{"compound": "Cu2CdGeSe2Te2", "space_group": "Fmm2", "method": "DFT (LDA)", "remark": "doubtful: it includes the strain energy of another functional's geometry", "heat of formation [eV per atom]": -0.18}